Computed values

Q: What does r²SCAN, for the best-conducting or the mean polarisation give for Ti4SiN3 (P6_3/mmc) (remark: above a zero of ε1 at 3.34 eV that is too damped to count)?
A: The energy of the lowest plasmon for the best-conducting or the mean polarisation is 14.13 eV.

Task: estimate the HSE06 result for arsenopyrite-type RuSbTe (P2_1/c).
Answer: computed band gap 1.07 eV
In the lab, it shows a band gap of 0.5 eV.